| compound | method | maximum local moment m_max [Bohr magnetons] | spontaneous magnetization [T] | abs(P(EF)) [%] | energy advantage of parallel spin alignment over the best alternative arrangement [meV per magnetic atom] | lab value |
|---|---|---|---|---|---|---|
| antiperovskite tetrairon mononitride | DFT (PBE) | 2.99 | 2.13 | 56 | 18 | ordered moment 2.01 μB (γ', for Fe, Fe(II) face-centre site, neutron or hyperfine field), saturation magnetisation 1.759 T (γ', bulk) |